First-principles data

crystal & case & theory & remark & mean initial-state C 1s binding energy shift of 4 atoms at 2.0 Å from the defect centre, relative to the pristine crystal [eV] \\
\hline
4H-SiC & Ga$_\text{Si}$, 4H structure, charge state -1, at the silicon site coordinated by 4 carbon atoms at 1.89 to 1.90 Å & r2SCAN & such values missed their lab check & -0.87 \\